LAK + Boltzmann transport with a constant mean free path run on YRuSi (#62), r2SCAN structure, axes b < a < c (remark: not checked against measurements) finished: orbital MR (B ⊥ I, Bλ = 100 T nm, three-axis average) = 1.3 %, orbital MR (B ⊥ I, Bλ = 1000 T nm, three-axis average) = 41 %, longitudinal Lorentz-force magnetoresistance Δρ/ρ0 (three-axis mean, B × mean free path = 100 T nm) = 0.60 %, longitudinal Lorentz-force magnetoresistance Δρ/ρ0 (three-axis mean, B × mean free path = 1000 T nm) = 15 %
HSE06 + Boltzmann transport with a constant mean free path run on YAuGe (#186), r2SCAN structure (remark: not checked against measurements; its Fermi surface is small, so slight doping could change this greatly) finished: orbital MR (B ⊥ I, Bλ = 100 T nm, three-axis average) = 3.0 %, orbital MR (B ⊥ I, Bλ = 1000 T nm, three-axis average) = 130 %, longitudinal Lorentz-force magnetoresistance Δρ/ρ0 (three-axis mean, B × mean free path = 100 T nm) = 0.63 %, longitudinal Lorentz-force magnetoresistance Δρ/ρ0 (three-axis mean, B × mean free path = 1000 T nm) = 12 %
LAK + Boltzmann transport with a constant mean free path run on CaGaN (#129), r2SCAN structure (remark: not checked against measurements) finished: orbital MR (B ⊥ I, Bλ = 100 T nm, three-axis average) = 0.46 %, orbital MR (B ⊥ I, Bλ = 1000 T nm, three-axis average) = 24 %, longitudinal Lorentz-force magnetoresistance Δρ/ρ0 (three-axis mean, B × mean free path = 100 T nm) = 0.12 %, longitudinal Lorentz-force magnetoresistance Δρ/ρ0 (three-axis mean, B × mean free path = 1000 T nm) = 3.2 %
HSE06 + Boltzmann transport with a constant mean free path run on LuIrSi (#62), r2SCAN structure, axes b < a < c (remark: not checked against measurements) finished: orbital MR (B ⊥ I, Bλ = 100 T nm, three-axis average) = 0.98 %, orbital MR (B ⊥ I, Bλ = 1000 T nm, three-axis average) = 45 %, longitudinal Lorentz-force magnetoresistance Δρ/ρ0 (three-axis mean, B × mean free path = 100 T nm) = 0.39 %, longitudinal Lorentz-force magnetoresistance Δρ/ρ0 (three-axis mean, B × mean free path = 1000 T nm) = 9.2 %